Calculated properties

When the (10-10) surface plane of cinnabar (mercury sulfide) (space group P3_221) (terminated by half a layer of S over Hg, from the bulk band edges) is calculated with r2SCAN+rVV10, the E_vac − E_CBM is 4.45 eV. When a (110)-oriented Ca3Ga2Si3O12 garnet surface (terminated by half a layer of O over 2 O, from the bulk band edges) is calculated with r²SCAN, the E_vac − E_CBM is 2.08 eV. We ran r²SCAN on the (100) surface of half-Heusler ScPdSb (space group F-43m) (ending in ScSb over Pd, from the bulk band edges) and found that its E_vac − E_CBM is 3.41 eV. We ran r²SCAN on a (110)-oriented sulvanite Cu3VS4 surface (terminated by half a layer of Cu over S, from the bulk band edges) and found that its E_vac − E_CBM is 3.52 eV.